Simulation summary

| formula | space group | method | bulk modulus B [GPa] |
|---|---|---|---|
| tetragonal MgBa2S2I2 | I4/mmm | BLYP+D3(BJ) | 37 |